hydroxylated monoclinic HfO2(-111), with 2.3 terminal OH and 2.3 bridging OH per nm², N atom (bonded to H and 2 C) of intact adsorbed imidazole, coverage 0.76 per nm²
functional: r2SCAN ΔSCF on r2SCAN+rVV10 geometries
remark: its lab check passed, but had no case like this
binding energy Eb of the nitrogen 1s level with respect to the vacuum level of the surface without adsorbates (calibrated to one measured line): 407.09 eV

(101)-oriented α-cristobalite SiO2 with a single-silanol surface concentration of 4.9 × 10¹⁴ cm⁻², N atom (in C7H12HfNS; bonded to 2 C and Hf) of the adsorbed product of the step O-Hf(C5H5)(NMe2)2* + H2S → O-Hf(C5H5)(NMe2)(SH)* + HNMe2 (earlier: HfCp(NMe2)3 binds at O-H and loses NMe2 as HNMe2), 0.61 nm⁻² coverage
functional: PBEsol ΔSCF on r2SCAN+rVV10 geometries
remark: its lab check passed, but had no case like this; the product may have lower forms
binding energy Eb of the nitrogen 1s level with respect to the vacuum level of the surface without adsorbates (calibrated to one measured line): 403.60 eV

β-Si3N4(0001) termination carrying 6.0 NH2 + 6.0 NH per nm², surface N atom (bonded to H and Si, and to Hf of the adsorbate; accepting an H bond from N; 0.1 Å above the adsorbate-free surface's top heavy atom) beside the adsorbed product of the step N-Hf(NEtMe)3* + N2H4 → N-Hf(NEtMe)2(NHNH2)* + HNEtMe (earlier: Hf(NEtMe)4 binds at N-H and loses NEtMe as HNEtMe), 0.67 nm⁻² coverage
functional: HSE06 ΔSCF on r2SCAN+rVV10 geometries
remark: its lab check passed, but had no case like this; the product may have lower forms
binding energy Eb of the nitrogen 1s level with respect to the vacuum level of the surface without adsorbates (calibrated to one measured line): 400.35 eV
ΔBE(N 1s) vs. the substrate peak: -0.09 eV

amorphous HfO2 sandwiched between TiN(001) electrodes with 5.2 additional O atoms/nm², N atom (bonded to 5 Ti at 2.07 to 2.18 Å; 2.7 Å from the defect's centre; in the electrode's outer plane) at Ti on Hf's site (2.6 Å into the amorphous HfO2 from the electrode's outer plane) in a stack
functional: PBEsol ΔSCF on r2SCAN geometries
remark: atoms' shifts narrowly missed their lab check; one small model of the interface; the stack has a lower, rebuilt form
Fermi-level-referenced N 1s binding energy (calibrated with one measured line): 396.75 eV
N 1s binding energy shift with respect to the average peak position within the electrode without the defect: -0.75 eV
N 1s core-level shift in the initial-state approximation, relative to the average for atoms inside the electrode in the absence of the defect: -0.59 eV
final-state shift ΔE_final(N 1s) from the defect-free electrode-interior average: -0.16 eV

Si0.5Ge0.5(100)-(2×1):H with one H per dimer atom, N atom (in C2H6N; bonded to 2 C, and to Si of the surface) of reacted Sn(NMe2)4 (split into C6H18N3Sn (on Ge) and C2H6N (on Si)), 0.82 nm⁻² coverage
functional: HSE06 ΔSCF on r2SCAN+rVV10 geometries
remark: its lab check passed, but had no case like this; one random arrangement of the alloy; other products may be lower
binding energy Eb of the nitrogen 1s level with respect to the vacuum level of the surface without adsorbates (calibrated to one measured line): 402.78 eV

clean TiN(100) slab, surface N atom (bonded to 5 Ti, and to Hf of the adsorbate; 0.1 Å above the adsorbate-free surface's top heavy atom) beside the adsorbed product of the step Hf(NMe2)4 → Hf(NMe2)3* + NMe2*, 0.86 nm⁻² coverage
functional: r2SCAN ΔSCF on r2SCAN+rVV10 geometries
remark: its lab check passed, but had no case like this; the program warned about the relaxation's electronic state; the product may have lower forms
N 1s XPS peak position on a Fermi-referenced binding-energy scale calibrated with one measured line: 397.51 eV
ΔBE(N 1s) vs. the substrate peak: 0.29 eV
initial-state contribution to the N 1s core-level shift relative to the substrate peak: 0.24 eV
screening component of the substrate-referenced nitrogen 1s binding-energy shift: 0.05 eV

am-InGaZnO4 with a surface OH concentration of 6.9 per nm², N atom (bonded to 2 C and Zr, and to Ga of the surface; N-C 1.47 Å, N-Zr 2.35 Å, N-surface Ga 2.16 Å) of intact adsorbed ZrCp(NMe2)3, 0.86 nm⁻² coverage
functional: r2SCAN ΔSCF on r2SCAN+rVV10 geometries
remark: its lab check passed, but had no case like this; one small patch, and a learned potential made the glass; the surface is metastable, as it has a lower form; at best metastable, as a reacted form is lower
binding energy Eb of the nitrogen 1s level with respect to the vacuum level of the surface without adsorbates (calibrated to one measured line): 403.10 eV

gaseous hydrogen cyanide (HCN), N atom (bonded to C), molecule in vacuo
functional: RPBE ΔSCF on r2SCAN+rVV10 geometries
N 1s binding energy (referenced to the vacuum level, calibrated to one measured line): 406.60 eV
N 1s XPS peak shift in binding energy, referenced to N with 3 bonded H neighbours in NH3 vapour: 1.08 eV

bare Ir(111) surface, N atom (in H3N2; bonded to H and N, and to 2 Ir of the surface) of the adsorbed product of the step N2H4 → NHNH2* + H* (N2H4 dissociates at a bond to H), 0.98 nm⁻² coverage
functional: RPBE ΔSCF on r2SCAN+rVV10 geometries
remark: the product may have lower forms
N 1s XPS peak position on a Fermi-referenced binding-energy scale calibrated with one measured line: 399.70 eV

gaseous (di-sec-butylamino)silane (SiH3(NsBu2)), N atom (bonded to 2 C and Si), molecule in vacuo
functional: PBEsol ΔSCF on r2SCAN+rVV10 geometries
N 1s binding energy (referenced to the vacuum level, calibrated to one measured line): 403.73 eV
N 1s XPS peak shift in binding energy, referenced to N with 3 bonded H neighbours in NH3 vapour: -1.78 eV

bare Co(0001), N atom (in N2; bonded to N, and to Co of the surface) of reacted N2O (split into N2 (on Co) and O (on Co)), coverage 1.19 per nm²
functional: RPBE ΔSCF on r2SCAN+rVV10 geometries
remark: other products may be lower
N 1s XPS peak position on a Fermi-referenced binding-energy scale calibrated with one measured line: 400.02 eV

hydroxylated anatase TiO2(001) slab with 4.7 terminally bound OH per nm² of surface, N atom (in C4H12N2Ti; bonded to 2 C and Ti, and to Ti of the surface) of the adsorbed product of the step O-H* + O-Ti(NMe2)3* → (O)2Ti(NMe2)2* + HNMe2 (earlier: Ti(NMe2)4 binds at O-H and loses NMe2 as HNMe2), 0.78 nm⁻² coverage
functional: PBEsol ΔSCF on r2SCAN+rVV10 geometries
remark: its lab check passed, but had no case like this; the real surface's full reconstruction is left out; the product may have lower forms
binding energy Eb of the nitrogen 1s level with respect to the vacuum level of the surface without adsorbates (calibrated to one measured line): 403.76 eV